Calculated properties

A (1 1 1) slab of β-Er2Si2O7 (top layer O, then ErO) was studied in DFT (r2SCAN) (remark: 4f levels left out), where its position of filled surface states above the valence band edge equals 0.25 eV, its E_CBM − ESS (lowest unoccupied surface state) equals 0.38 eV and its isotropic surface stress f (tensile positive) equals -0.2 N/m. Within DFT (r2SCAN), a (2 0 1) slab of orthorhombic CaGe2O5 (top layer O, then O and CaGe2O2) is found to have a position of filled surface states above the valence band edge of 0.55 eV and an isotropic surface stress f (tensile positive) of 0.2 N/m. Within DFT (r2SCAN), a (10-10) slab of ZnO (top layer ZnO, then ZnO) is found to have a position of filled surface states above the valence band edge of 0.31 eV and an isotropic surface stress f (tensile positive) of -1.4 N/m. A (1 1 2) slab of scheelite-type LuVO4 (top layer O, then 2 O) was studied in DFT (r2SCAN), where its position of filled surface states above the valence band edge equals 0.29 eV and its isotropic surface stress f (tensile positive) equals 1.0 N/m. A (0 0 1) slab of CaFeOSe (Pnma, no. 62) (top layer Ca, then Se) was studied in DFT (r2SCAN), where its position of filled surface states above the valence band edge equals 0.30 eV and its isotropic surface stress f (tensile positive) equals 0.2 N/m. Within DFT (r2SCAN), the (010) surface of CaMgSi2O6 (C2/c) (ending in Mg over 2 O) is found to have a position of filled surface states above the valence band edge of 0.72 eV and an isotropic surface stress f (tensile positive) of 0.8 N/m. Within r²SCAN+rVV10, a (1 0 -2) slab of C4H14F2N2O10P2U2 (P-1, no. 2) (top layer OF, then 2 H) is found to have a position of filled surface states above the valence band edge of 0.21 eV, an E_CBM − ESS (lowest unoccupied surface state) of 0.43 eV and an isotropic surface stress f (tensile positive) of 0.2 N/m. Within r²SCAN+rVV10, a (3 1 0) slab of Mg2CdSeS2 (Cmc21, no. 36) (top layer MgCdSeS, then MgS) is found to have a position of filled surface states above the valence band edge of 0.31 eV and an isotropic surface stress f (tensile positive) of -0.1 N/m. Within r²SCAN+rVV10, a (1 0 0) slab of MgCl2·H2O (Pnma, no. 62) (top layer Cl, then H) is found to have a position of filled surface states above the valence band edge of 0.34 eV, an E_CBM − ESS (lowest unoccupied surface state) of 0.30 eV and an isotropic surface stress f (tensile positive) of 0.2 N/m. Within r²SCAN+U, a (0 0 1) slab of NiGeO3 (Pmma, no. 51) (top layer O, then Ge and 2 O) is found to have a position of filled surface states above the valence band edge of 0.17 eV and an isotropic surface stress f (tensile positive) of 0.3 N/m. Within DFT (r2SCAN), the (100) surface of Ba5Si8O21 (C2/c) (ending in O over Ba) is found to have a position of filled surface states above the valence band edge of 0.72 eV and an isotropic surface stress f (tensile positive) of 0.2 N/m. A (1 1 0) slab of ordered Mg0.2Cd0.8S (I-4, no. 82) (top layer a half-occupied layer of S, then Cd, S and Cd) was studied in r²SCAN+rVV10, where its position of filled surface states above the valence band edge equals 1.26 eV and its isotropic surface stress f (tensile positive) equals 0.1 N/m. A (1 1 0) slab of alpha-MnSO4 (top layer a half-occupied layer of Mn, then O) was studied in r²SCAN+U, where its position of filled surface states above the valence band edge equals 0.28 eV, its E_CBM − ESS (lowest unoccupied surface state) equals 0.33 eV and its isotropic surface stress f (tensile positive) equals -1.0 N/m. A (1 1 0) slab of Ca2Zr3O8 (C2/m, no. 12) (top layer O, then O and Ca) was studied in DFT (r2SCAN), where its position of filled surface states above the valence band edge equals 0.34 eV and its isotropic surface stress f (tensile positive) equals 0.3 N/m. Within DFT (r2SCAN), a (1 1 0) slab of ordered Ge0.5Si0.5S2 (I-4, no. 82) (top layer a half-occupied layer of Ge, then S) is found to have a position of filled surface states above the valence band edge of 0.58 eV, an E_CBM − ESS (lowest unoccupied surface state) of 0.12 eV and an isotropic surface stress f (tensile positive) of 1.0 N/m. A (0 0 1) slab of chalcopyrite MgSnAs2 (top layer a half-occupied layer of As, then MgSn) was studied in r²SCAN+rVV10, where its position of filled surface states above the valence band edge equals 0.23 eV and its isotropic surface stress f (tensile positive) equals 0.9 N/m.